Calculated properties

r2SCAN gives WVAl (P3m1) a room-temperature resistivity of 13.9 micro-ohm cm.